First-principles data

Task: estimate the ωB97M-V//ωB97X-D3(BJ) result for gaseous Ti(vinyl)(NMe2)2 (name: bis(dimethylamido)(vinyl)titanium) (remark: not checked against measurements).
Answer: IP_ad 5.89 eV

Q: What does DD-r2SCAN give for C on Si's site next to a vacancy of O in α-quartz SiO2 [P3221] (net spin 0 μB at charge 0 and 1 μB at charge -1, in a metastable form at charge 0) (remark: it has rearranged away from the named sites; such values missed their lab check)?
A: The energy released on relaxing charge state 0 from the equilibrium geometry of charge state -1 to its own is 1.69 eV, the Huang–Rhys factor for lattice relaxation after the charge-state change -1 → 0, evaluated in charge state 0 is 42, the effective vibrational energy ħΩ of the charge 0 state along the 0/-1 configuration coordinate is 35 meV, the energy released on relaxing charge state -1 from the equilibrium geometry of charge state 0 to its own is 1.77 eV, the Huang–Rhys factor for lattice relaxation after the charge-state change 0 → -1, evaluated in charge state -1 is 38 and the effective vibrational energy ħΩ of the charge -1 state along the 0/-1 configuration coordinate is 41 meV.

Task: estimate the RPBE result for vacancy-assisted diffusion of substitutional vanadium on nickel sites in fcc nickel (path: the lowest for long-range travel) (remark: this method missed its lab check).
Answer: ΔP_min, lowest principal value of the transition-state elastic dipole tensor less the orientational average of the ground-state one (P > 0 for expansion) -1.1 eV, middle eigenvalue of ΔP = P_saddle − ⟨P_ground state⟩, with ⟨ ⟩ the average over orientations (positive for lattice expansion) 0.2 eV and largest eigenvalue of ΔP_ij = P_ij(saddle) − ⟨P_ij(ground state)⟩ averaged over orientations (positive for lattice expansion) 7.5 eV

Q: What does r2SCAN with HSE06 band edges give for the Pt_Al defect in ordered In0.125Al0.875N [Cm, #8] (chemically ordered alloy, 2a site, 4 N neighbors, mean bond length 1.91 Å) (remark: such peaks were too low in GaN)?
A: The vertical emission energy for radiative hole capture by the -1 state is 2.11 eV.

Task: estimate the r2SCAN ΔSCF result for a Sr_Zr-C_O pair in monoclinic zirconium dioxide [P2_1/c, #14] (charge 0, on the O site with 3 Zr at 2.05 to 2.16 Å, atom: Sr with 6 O at 2.29 to 2.56 Å and 1 C at 2.76 Å, part of the defect) (remark: such values missed their lab check, which had only other elements).
Answer: Sr 3d core-level shift with respect to Sr_Zr in the -2 charge state 1.10 eV, initial-state Sr 3d binding-energy shift with respect to the Sr_Zr defect with charge -2 1.11 eV and final-state relaxation contribution to the Sr 3d BE shift (reference: Sr on the Zr sublattice at charge -2) -0.01 eV

Task: estimate the PBEsol ΔSCF on r2SCAN geometries result for a Sc_Hf-C_O pair in monoclinic hafnia (charge +3, on the O site with 3 Hf at 2.04 to 2.14 Å, atom: O with 1 C at 1.36 Å, 1 Sc at 2.31 Å and 2 Hf at 2.31 to 2.33 Å, 1.4 Å from the defect) (remark: such values missed their lab check).
Answer: O 1s core-level shift relative to the same site in the perfect crystal 3.13 eV and O 1s BE shift referenced to the mean over O sites in the pristine host 2.89 eV

Task: estimate the harmonic transition-state theory on RPBE//rev-vdW-DF2 result for the dissociation of adsorbed N2H4 into adsorbed NH2NH and H on Ir(211) with 1.6 preadsorbed Cp ligands per nm² (lateral cell area: 1.82 nm²).
Answer: log10 of the forward rate constant in s⁻¹ at 200 °C 7.5, log10 of the forward rate constant in s⁻¹ at 300 °C 8.5, log10 of the forward rate constant in s⁻¹ at 400 °C 9.1 and base-10 logarithm of the per-site reverse rate constant in s⁻¹ at 300 °C and unit coverages 0.7

Q: What does LAK on r2SCAN geometries give for a Zn atom (bonded to 4 O; 3.55 Å from the defect) at an O vacancy with one H 2.8 Å away (charge -1; as H on metal; the missing O was bonded to 2 Ga and 1 Zn; the metals nearest to the vacant site are Ga at 1.5 Å, Ga at 1.5 Å, Zn at 2.6 Å, Ga at 3.5 Å and Zn at 3.5 Å) in amorphous Ga-Zn oxide (Ga:Zn = 2:1) (remark: such values missed their lab check; a learned potential made the glass; metals trap two of the electrons)?
A: The ⁶⁷Zn quadrupolar coupling constant C_Q is 7.7 MHz.